Simulation summary

PdY₅Se₄ (C2/m) by r2SCAN -> formation energy -1.80 eV/atom